Computed values

ordered Cs0.5Rb0.5FeF4 [P4/nmm]; PBE+U; unit-cell edge length a 7.864 angstrom; c-axis lattice parameter 6.484 angstrom